Computed values

When tellurite (TeO₂) is calculated with r²SCAN+D4, the magnetic moment is 0.00 μB/atom. When BaPtSb [P6̄m2, #187] is calculated with r²SCAN, the magnetic moment is 0.00 μB/atom. We ran r²SCAN on RbPrO₂ [R3̄m, #166] (remark: 4f moments left out) and found that its magnetic moment is 0.00 μB/atom. We ran LDA on ThSb₃N [P2₁/m, #11] and found that its magnetic moment is 0.00 μB/atom. We ran r²SCAN+rVV10 on Ca₂U₃O₄Cl₁₄ [P1̄, #2] and found that its magnetic moment is 0.00 μB/atom. When KLi₃Nb₄O₈ [P3̄m1, #164] is calculated with r²SCAN, the magnetic moment is 0.00 μB/atom. We ran r²SCAN on La₁₂PuW₅O₃₆ [P1̄, #2] and found that its magnetic moment is 0.04 μB/atom. We ran r²SCAN on Li₁₅CrO₈ [Cm, #8] and found that its magnetic moment is 0.00 μB/atom. When Al₂SiO₅ [Pnnm, #58] is calculated with HSE06, the magnetic moment is 0.00 μB/atom. When Ni₃Hg₂Al₂ [I4/mmm, #139] is calculated with r²SCAN, the magnetic moment is 0.00 μB/atom. We ran r²SCAN on TaGe [P2₁3, #198] and found that its magnetic moment is 0.00 μB/atom. When Au₄Ga₃Sn₃ [P3m1, #156] is calculated with r²SCAN, the magnetic moment is 0.00 μB/atom. We ran r²SCAN on Na3Ti3Mo4Si4N16 [P-3m1] and found that its magnetic moment is 0.00 μB/atom. When double perovskite Ba2MnMoO6 [Fm-3m] is calculated with r²SCAN+U, the magnetic moment is 0.00 μB/atom. When HfGeTe₄ [Cmc2₁, #36] is calculated with r²SCAN+rVV10, the magnetic moment is 0.00 μB/atom. We ran PBEsol on ScS [P6₃/mmc, #194] and found that its magnetic moment is 0.00 μB/atom. We ran r²SCAN on TaWCN [Pmm2, #25] and found that its magnetic moment is 0.00 μB/atom. We ran r²SCAN+rVV10 on CaMg₃CdTe₅ [P2₁, #4] and found that its magnetic moment is 0.00 μB/atom. When YNiGe [Pnma, #62] is calculated with PBEsol, the magnetic moment is 0.00 μB/atom. When Ta₃₅AgTe₅Se₅ [P4, #75] is calculated with r²SCAN+rVV10, the magnetic moment is 0.00 μB/atom. When Nb₂WB₂ [P4/mbm, #127] is calculated with r²SCAN, the magnetic moment is 0.00 μB/atom. We ran r²SCAN on Rb₂ZnSnO₄ [Pca2₁, #29] and found that its magnetic moment is 0.00 μB/atom. We ran r²SCAN+rVV10 on CsK(SH)(SeH) [P21/m] and found that its magnetic moment is 0.00 μB/atom. We ran r²SCAN+rVV10 on PbBi₈Sc₇Te₂₄ [R3m, #160] and found that its magnetic moment is 0.00 μB/atom. When K₂Ti₄O₉ [P3̄c1, #165] is calculated with r²SCAN+rVV10, the magnetic moment is 0.00 μB/atom. When SrMnO₃ [C222₁, #20] is calculated with r²SCAN+U, the magnetic moment is 0.00 μB/atom. When Ca₅Ga₆V₄O₂₄ [I4₁22, #98] is calculated with HSE06, the magnetic moment is 0.00 μB/atom. We ran r²SCAN+rVV10 on Ta2WTe [P4/nmm] and found that its magnetic moment is 0.00 μB/atom. When InGa2O4F [R3m] is calculated with r²SCAN+rVV10, the magnetic moment is 0.00 μB/atom. We ran r²SCAN on Ti₄Au₂C₂N [P3̄m1, #164] and found that its magnetic moment is 0.00 μB/atom. We ran r²SCAN+U on Mg₁₀Mn₃O₁₆ [Pmmm, #47] (remark: the magnetic order is undecided) and found that its magnetic moment is 0.10 μB/atom. We ran r²SCAN on ThSnGe [Cmcm, #63] and found that its magnetic moment is 0.00 μB/atom.